First-principles data

ωB97M-V/SMD//B3LYP-D4 gives the second transition state in the aqueous cleavage of the Si-C bond of SiF3-C2H5 (a cluster model of a low-k film, as made or after a plasma) by HF (3 further explicit waters, etchant at 1 mol/L, associative path; at this point: Si-O forms, Si-C breaks and 2 H transfers) a Si-C Wiberg bond order (bond to the leaving group) of 0.45, an intrinsic atomic orbital charge on the central Si of 2.03 e and an intrinsic atomic orbital charge on the leaving C of -0.68 e.

ωB97M-V/SMD//B3LYP-D4 gives the intermediate in the aqueous oxidation of the Si-C bond of SiF3-CH2SiH3 (a cluster model of SiC or SiCO) by H2SO5 (3 further explicit waters, etchant at 1 mol/L, its parts already together, multistep oxidation; at this point: adduct) a Si-C Wiberg bond order (bond to the leaving group) of 0.78, an intrinsic atomic orbital charge on the central Si of 1.93 e, an intrinsic atomic orbital charge on the leaving C of -1.13 e and a Si-O Wiberg bond order (new bond) of 0.40.

ωB97M-V/SMD//B3LYP-D4 predicts that aqueous SiF3-CH=CH2 (before any attack on the bond shown by the dash) has a Si-C Wiberg bond order (bond to the leaving group) of 0.82, an intrinsic atomic orbital charge on the central Si of 2.03 e, an intrinsic atomic orbital charge on the leaving C of -0.67 e, a HOMO energy of -10.800 eV and a LUMO energy (may be a diffuse state) of 0.924 eV.

ωB97M-V/SMD//B3LYP-D4 predicts that the first transition state in the aqueous cleavage of the Si-C bond of SiF3-CH2SiH3 (a cluster model of SiC or SiCO) by H3PO4 (3 further explicit waters, etchant at 1 mol/L, associative path; at this point: 2 Si-O bonds form) has a Si-C Wiberg bond order (bond to the leaving group) of 0.74, an intrinsic atomic orbital charge on the central Si of 1.89 e and an intrinsic atomic orbital charge on the leaving C of -1.13 e.

ωB97M-V/SMD//B3LYP-D4 gives the second transition state in the aqueous cleavage of the Si-C bond of Si(OH)3-CH3 (a cluster model of a low-k organosilicate) by F⁻ (2 further explicit waters, etchant at 1 mol/L, associative path; at this point: Si-C breaks and H transfer) a Si-C Wiberg bond order (bond to the leaving group) of 0.21, an intrinsic atomic orbital charge on the central Si of 1.93 e and an intrinsic atomic orbital charge on the leaving C of -1.00 e.